Computed values

Lu4PAsBiSb (space group #10) by MACE-MPA-0 (machine-learned potential) (remark: without LO-TO splitting) => highest-frequency Γ mode without LO–TO splitting 256 1/cm
ordered Ba0.75Ca0.25O (space group #65) by SOGGA (remark: without LO-TO splitting) => highest-frequency Γ mode without LO–TO splitting 433 1/cm
TiO3 (space group #63) by rVV10 (remark: without LO-TO splitting) => highest-frequency Γ mode without LO–TO splitting 920 1/cm
CdSrRb2Cl6 (space group #225), on the lattice of Cs2SrCdCl6 by PBEsol (remark: without LO-TO splitting) => highest-frequency Γ mode without LO–TO splitting 283 1/cm
Co2Ru2YLaB4 (space group #21), +1.5% uniaxial strain along [100] by HSE06 (remark: without LO-TO splitting) => highest-frequency Γ mode without LO–TO splitting 756 1/cm
CuPd3Ca2 (space group #166) by MACE-MPA-0 (machine-learned potential) (remark: without LO-TO splitting) => highest-frequency Γ mode without LO–TO splitting 224 1/cm
Al9PtMoW (space group #149) by PBEsol (remark: without LO-TO splitting) => highest-frequency Γ mode without LO–TO splitting 377 1/cm
ZnTi2Zr3 (space group #123) by r2SCAN (remark: without LO-TO splitting) => highest-frequency Γ mode without LO–TO splitting 223 1/cm
tetragonal CHN, at 6 GPa by HSE06+D3 (remark: without LO-TO splitting) => highest-frequency Γ mode without LO–TO splitting 3172 1/cm
CdI2-type SnSe2 by r2SCAN+D3(BJ) (remark: without LO-TO splitting) => highest-frequency Γ mode without LO–TO splitting 251 1/cm
Cu2NiLa (space group #166) by PBEsol (remark: without LO-TO splitting) => highest-frequency Γ mode without LO–TO splitting 251 1/cm
beta-SeO2 (space group #26) by PET-OMat-S+D3(BJ) (machine-learned potential) (remark: without LO-TO splitting) => highest-frequency Γ mode without LO–TO splitting 885 1/cm
Cd2GeTe4 (space group I-4) by HSEsol (remark: without LO-TO splitting) => highest-frequency Γ mode without LO–TO splitting 246 1/cm
GeBiTe2Se (space group #5), -1% biaxial strain in the (001) plane by PET-OMat-S+D3(BJ) (machine-learned potential) (remark: without LO-TO splitting) => highest-frequency Γ mode without LO–TO splitting 285 1/cm
Mg3N2 (space group #194), +2% biaxial strain in the (0001) plane by PBEsol (remark: without LO-TO splitting) => highest-frequency Γ mode without LO–TO splitting 689 1/cm
LiHSe (space group #40) by PET-OMAD-S (machine-learned potential) (remark: doubtful: it relaxed to a cell whose proportions differ from the given one's by over 8%; without LO-TO splitting) => highest-frequency Γ mode without LO–TO splitting 2224 1/cm